Simulation summary

- gallium(III) arsenide, arsenic–gallium divacancy, charge 0, atom: As with 4 Ga at 2.40 to 2.50 Å, 4.0 Å from the defect: r2SCAN ΔSCF (remark: such values missed their lab check; one k-point can split like atoms by about 0.3 eV) As 3d BE shift vs. pristine crystal 0.31 eV, initial-state As 3d binding-energy shift with respect to the pristine crystal 0.33 eV, ΔEB(As 3d) due to final-state effects (vs. the pristine host) -0.02 eV